[vdW-DF2] BuSH adsorbed on bare Co(0001), coverage 1.19 per nm², intact (remark: at best metastable, as a reacted form is lower in r2SCAN+rVV10): shortest S_ads–Co_surf bond distance = 2.40 Å